DFT results

Q: What does r²SCAN+rVV10 give for La3P2Te in Immm?
A: The permittivity at 633 nm (ε1) is 10 and the permittivity at 633 nm (ε2) is 3.7.

Task: estimate the r2SCAN result for Sr2NiIrGa4 in Amm2.
Answer: permittivity at 633 nm (ε1) -7.3 and permittivity at 633 nm (ε2) 11

Task: estimate the r2SCAN result for Sr2Pd4CuSb3 in P-4m2.
Answer: permittivity at 633 nm (ε1) -3.3 and permittivity at 633 nm (ε2) 13

Task: estimate the r2SCAN result for Y2ScGa in P4/mmm.
Answer: permittivity at 633 nm (ε1) 3.0 and permittivity at 633 nm (ε2) 17

Q: What does r²SCAN+rVV10 give for Ba2In2Sb2P in P-1?
A: The permittivity at 633 nm (ε1) is 4.7 and the permittivity at 633 nm (ε2) is 12.

Task: estimate the r²SCAN+rVV10 result for InAsTe3 in P21/m.
Answer: permittivity at 633 nm (ε1) 15 and permittivity at 633 nm (ε2) 28

Task: estimate the r2SCAN result for Ti5Si in P-62m.
Answer: permittivity at 633 nm (ε1) 0.21 and permittivity at 633 nm (ε2) 25

Q: What does r2SCAN give for Sr9CaSi6 in I4/m?
A: The permittivity at 633 nm (ε1) is 15 and the permittivity at 633 nm (ε2) is 12.

Task: estimate the r2SCAN result for Sr2IrPtN in P4/mmm.
Answer: permittivity at 633 nm (ε1) -1.5 and permittivity at 633 nm (ε2) 12

Task: estimate the r2SCAN result for Sc3Au2Hg3 in P-62m.
Answer: permittivity at 633 nm (ε1) -3.4 and permittivity at 633 nm (ε2) 15

Q: What does r2SCAN give for La6CoRh2Ir in R3?
A: The permittivity at 633 nm (ε1) is 1.4 and the permittivity at 633 nm (ε2) is 19.

Task: estimate the r2SCAN result for Sc2Cd2C in R-3m.
Answer: permittivity at 633 nm (ε1) -5.7 and permittivity at 633 nm (ε2) 20